Simulation summary

1. SnMn₂Sr₂O₈ (space group #12): PET-OMat-S+D3(BJ) (machine-learned potential) (remark: without LO-TO splitting) highest zone-center phonon frequency 626 cm-1
2. Ag₂AuSr (space group #160): PET-OMat-S (machine-learned potential) (remark: without LO-TO splitting) highest zone-center phonon frequency 147 cm-1
3. MgVN2 (space group R-3m): SevenNet-0 (machine-learned potential) (remark: without LO-TO splitting) highest zone-center phonon frequency 571 cm-1
4. HBiSe2O6 (space group Cmc21): r2SCAN+D3(BJ) (remark: without LO-TO splitting) highest zone-center phonon frequency 3715 cm-1
5. Ag2Cu7 (space group Immm): PET-OMat-S (machine-learned potential) (remark: without LO-TO splitting) highest zone-center phonon frequency 242 cm-1
6. Cs2AuCdO (space group P21/m): SevenNet-0 (machine-learned potential) (remark: doubtful: it relaxed to a cell whose proportions differ from the given one's by over 8%; without LO-TO splitting) highest zone-center phonon frequency 363 cm-1
7. NiCs₂Cl₅ (space group #107): PET-OMat-S (machine-learned potential) (remark: without LO-TO splitting) highest zone-center phonon frequency 338 cm-1
8. Au₂RhY (space group #119): PET-MAD-S 1.6 (machine-learned potential) (remark: without LO-TO splitting) highest zone-center phonon frequency 182 cm-1
9. Sc₄AsTe₃ (space group #139): PET-MAD-S 1.6 (machine-learned potential) (remark: without LO-TO splitting) highest zone-center phonon frequency 272 cm-1
10. AlZn₂Ba₂ (space group #12): MACE-MPA-0 (machine-learned potential) (remark: without LO-TO splitting) highest zone-center phonon frequency 204 cm-1
11. RuY₃Ba (space group #51): PBEsol (remark: without LO-TO splitting) highest zone-center phonon frequency 212 cm-1
12. Cs₃F₂Cl (space group #164): SevenNet-l3i5 (machine-learned potential) (remark: without LO-TO splitting) highest zone-center phonon frequency 176 cm-1
13. GaZnScCa (space group #216): PBEsol (remark: without LO-TO splitting) highest zone-center phonon frequency 224 cm-1
14. Mo₂CSi (space group #187): PET-MAD-S 1.6 (machine-learned potential) (remark: without LO-TO splitting) highest zone-center phonon frequency 643 cm-1
15. NbTiGe (space group #139): PET-OMAD-S (machine-learned potential) (remark: without LO-TO splitting) highest zone-center phonon frequency 289 cm-1
16. ordered TaW₀.₅Mo₀.₅ (space group #123): PET-MAD-S 1.6 (machine-learned potential) (remark: without LO-TO splitting) highest zone-center phonon frequency 210 cm-1
17. LaSbO4 (space group C2/c): PBEsol (remark: without LO-TO splitting) highest zone-center phonon frequency 691 cm-1
18. PdNb₆Ta₅ (space group #71): MACE-MPA-0 (machine-learned potential) (remark: without LO-TO splitting) highest zone-center phonon frequency 189 cm-1
19. ZrPdAs₂ (space group #129): PET-OMAD-S (machine-learned potential) (remark: without LO-TO splitting) highest zone-center phonon frequency 231 cm-1
20. MoNb (space group #129): PBEsol (remark: without LO-TO splitting) highest zone-center phonon frequency 262 cm-1
21. GaCu₂Y₃Mg₃ (space group #189): PET-OMat-S (machine-learned potential) (remark: without LO-TO splitting) highest zone-center phonon frequency 258 cm-1
22. ZrNi3Ge2 (space group P63/mmc): MACE-MPA-0 (machine-learned potential) (remark: without LO-TO splitting) highest zone-center phonon frequency 266 cm-1
23. Mn₂Ge (space group #189): r2SCAN (remark: without LO-TO splitting) highest zone-center phonon frequency 309 cm-1
24. VCoO₄ (space group #12): PET-OMat-S (machine-learned potential) (remark: without LO-TO splitting) highest zone-center phonon frequency 938 cm-1